{"compound": "amorphous In-Ga-Zn-O (In:Ga:Zn = 1:1:2)", "system": "O atom (bonded to 1 Ga and 3 Zn; 3.66 Å from the defect) at interstitial H (charge +1; as a hydroxyl; nearest metals Ga at 2.5 Å, In at 2.6 Å, In at 2.7 Å, Ga at 2.9 Å and Zn at 3.0 Å)", "method": "r²SCAN", "remark": "such values missed their lab check; a learned potential made the glass", "¹⁷O quadrupole coupling constant (C_Q) [MHz]": -2.75, "electric field gradient asymmetry parameter": 0.45}
{"compound": "amorphous InGaO_x (In/Ga = 2/1)", "system": "O atom (bonded to 4 In; 2.79 Å from the defect) at an O vacancy holding two H (charge 0; as two H on metals; the missing O was bonded to 2 In and 2 Ga; nearest metals Ga at 2.0 Å, Ga at 2.0 Å, In at 2.6 Å, In at 2.6 Å and Ga at 3.5 Å)", "method": "HSE06 on r2SCAN geometries", "remark": "such values missed their lab check; a learned potential made the glass", "¹⁷O quadrupole coupling constant (C_Q) [MHz]": 2.52}
{"compound": "amorphous In-Ga-Zn-O (In:Ga:Zn = 1:4:1)", "system": "O atom (bonded to 2 Ga and 1 Zn; 2.88 Å from the defect) at interstitial H (charge -1; as H on metal; nearest metals Ga at 1.6 Å, Zn at 2.4 Å, Ga at 2.8 Å, Zn at 2.9 Å and Ga at 3.0 Å)", "method": "LAK on r2SCAN geometries", "remark": "such values missed their lab check; a learned potential made the glass; usually not the lowest form at this charge", "¹⁷O quadrupole coupling constant (C_Q) [MHz]": 4.81}
{"compound": "amorphous GaZnO_x (Ga/Zn = 1/1)", "system": "O atom (bonded to 1 Ga and 3 Zn at 1.88 to 2.13 Å), undefected host, quenched structure no. 3", "method": "r2SCAN with semicore states", "remark": "such values missed their lab check; a learned potential made the glass", "¹⁷O quadrupole coupling constant (C_Q) [MHz]": -1.70}
{"compound": "amorphous In-Ga-Zn oxide (In:Ga:Zn = 2:1:3)", "system": "O atom (bonded to 2 Ga and 1 Zn; 3.63 Å from the defect) at an O vacancy (charge +2; the missing O was bonded to 1 Ga and 3 Zn; nearest metals Zn at 2.2 Å, Ga at 2.2 Å, Zn at 2.2 Å, Zn at 2.6 Å and Ga at 3.2 Å)", "method": "r²SCAN", "remark": "such values missed their lab check; a learned potential made the glass; includes a lasting rearrangement of the glass", "¹⁷O quadrupole coupling constant (C_Q) [MHz]": 4.80, "electric field gradient asymmetry parameter": 0.69}
{"compound": "amorphous In-Zn oxide (In:Zn = 1:2)", "system": "O atom (bonded to 4 In; 3.97 Å from the defect) at an O vacancy holding one H (charge +1; as H on metal; the missing O was bonded to 2 In and 2 Zn; nearest metals Zn at 1.9 Å, In at 2.0 Å, Zn at 2.3 Å, In at 2.4 Å and Zn at 3.3 Å)", "method": "HSE06 on r2SCAN geometries", "remark": "such values missed their lab check; a learned potential made the glass", "¹⁷O quadrupole coupling constant (C_Q) [MHz]": 3.57}
{"compound": "amorphous InZnO_x (In/Zn = 1/3)", "system": "O atom (bonded to 2 In and 2 Zn; 2.97 Å from the defect) at an O vacancy holding one H (charge -1; as H on metal; the missing O was bonded to 1 In and 3 Zn; nearest metals In at 1.5 Å, Zn at 1.8 Å, Zn at 1.9 Å, Zn at 2.2 Å and In at 3.3 Å)", "method": "HSE06 on r2SCAN geometries", "remark": "such values missed their lab check; a learned potential made the glass; it may ionize in a larger cell; metals trap two of the electrons, and in HSE06 such forms are almost never as stable as charge +1", "¹⁷O quadrupole coupling constant (C_Q) [MHz]": 2.59}
{"compound": "amorphous In-Ga-Zn-O (In:Ga:Zn = 1:3:2)", "system": "O atom (bonded to 1 In and 3 Zn; 2.87 Å from the defect) at an O vacancy holding two H (charge +2; as one H on metal and a hydroxyl; the missing O was bonded to 1 Ga and 3 Zn; nearest metals Zn at 1.8 Å, Zn at 1.9 Å, Ga at 2.2 Å, Zn at 2.9 Å and Ga at 3.3 Å)", "method": "r²SCAN", "remark": "such values missed their lab check; a learned potential made the glass", "¹⁷O quadrupole coupling constant (C_Q) [MHz]": 2.81, "electric field gradient asymmetry parameter": 0.60}
{"compound": "amorphous In-Ga-Zn-O (In:Ga:Zn = 1:3:6)", "system": "O atom (bonded to 4 Zn; 3.44 Å from the defect) at an O vacancy (charge 0; the missing O was bonded to 1 Ga and 3 Zn; nearest metals Zn at 1.4 Å, Ga at 1.6 Å, Zn at 2.4 Å, Zn at 2.6 Å and Zn at 3.3 Å)", "method": "r²SCAN", "remark": "such values missed their lab check; a learned potential made the glass; includes a lasting rearrangement of the glass", "¹⁷O quadrupole coupling constant (C_Q) [MHz]": -1.80, "electric field gradient asymmetry parameter": 0.87}
{"compound": "amorphous In-Zn oxide (In:Zn = 2:1)", "system": "O atom (bonded to 4 In; 2.98 Å from the defect) at an O vacancy (charge 0; the missing O was bonded to 4 In; nearest metals In at 1.7 Å, In at 2.4 Å, In at 2.5 Å, In at 2.8 Å and Zn at 3.7 Å)", "method": "r²SCAN", "remark": "such values missed their lab check; a learned potential made the glass; includes a lasting rearrangement of the glass", "¹⁷O quadrupole coupling constant (C_Q) [MHz]": 2.68, "electric field gradient asymmetry parameter": 0.70}
{"compound": "amorphous InGaO_x (In/Ga = 1/5)", "system": "O atom (bonded to 3 Ga; 3.88 Å from the defect) at an O vacancy holding one H (charge +1; as H on metal; the missing O was bonded to 4 Ga; nearest metals Ga at 1.9 Å, Ga at 2.2 Å, Ga at 2.3 Å, Ga at 2.5 Å and Ga at 3.3 Å)", "method": "r²SCAN", "remark": "such values missed their lab check; a learned potential made the glass", "¹⁷O quadrupole coupling constant (C_Q) [MHz]": 5.54, "electric field gradient asymmetry parameter": 0.21}
{"compound": "amorphous In-Ga-Zn oxide (In:Ga:Zn = 3:1:2)", "system": "O atom (bonded to 3 In and 1 Zn; 3.94 Å from the defect) at interstitial H (charge +1; as a hydroxyl; nearest metals Zn at 2.4 Å, In at 2.5 Å, Zn at 2.7 Å, In at 2.8 Å and Ga at 2.8 Å)", "method": "HSE06 on r2SCAN geometries", "remark": "such values missed their lab check; a learned potential made the glass", "¹⁷O quadrupole coupling constant (C_Q) [MHz]": -2.81}
{"compound": "amorphous Ga-Zn oxide (Ga:Zn = 2:1)", "system": "O atom (bonded to 3 Ga; to 2 Ga and 1 Zn without the defect; 1.76 Å from the defect) at an O vacancy (charge +2; the missing O was bonded to 3 Ga; nearest metals Ga at 1.9 Å, Ga at 1.9 Å, Ga at 2.1 Å, Ga at 3.2 Å and Zn at 3.5 Å)", "method": "LAK on r2SCAN geometries", "remark": "such values missed their lab check; a learned potential made the glass; includes a lasting rearrangement of the glass", "¹⁷O quadrupole coupling constant (C_Q) [MHz]": 4.88}
{"compound": "amorphous In-Ga-Zn oxide (In:Ga:Zn = 2:3:1)", "system": "O atom (bonded to 2 In, 1 Ga and 1 Zn at 1.88 to 2.51 Å), defect-free, quenched sample 4", "method": "r2SCAN with semicore states", "remark": "such values missed their lab check; a learned potential made the glass", "¹⁷O quadrupole coupling constant (C_Q) [MHz]": -4.67}
{"compound": "amorphous GaZnO_x (Ga/Zn = 5/1)", "system": "O atom (bonded to 3 Ga; to 2 Ga without the defect; 2.98 Å from the defect) at an O vacancy (charge +2; the missing O was bonded to 3 Ga; nearest metals Ga at 2.1 Å, Ga at 2.6 Å, Ga at 2.7 Å, Ga at 2.9 Å and Ga at 3.8 Å)", "method": "LAK on r2SCAN geometries", "remark": "such values missed their lab check; a learned potential made the glass; includes a lasting rearrangement of the glass", "¹⁷O quadrupole coupling constant (C_Q) [MHz]": 5.99}
{"compound": "amorphous InZnO_x (In/Zn = 1/5)", "system": "O atom (bonded to 4 Zn; 2.85 Å from the defect) at an O vacancy holding two H (charge +2; as one H on metal and a hydroxyl; the missing O was bonded to 2 In and 2 Zn; nearest metals Zn at 1.9 Å, Zn at 1.9 Å, In at 2.6 Å, In at 2.9 Å and Zn at 3.3 Å)", "method": "LAK on r2SCAN geometries", "remark": "such values missed their lab check; a learned potential made the glass; the sign means little, as η is near 1", "¹⁷O quadrupole coupling constant (C_Q) [MHz]": 2.44}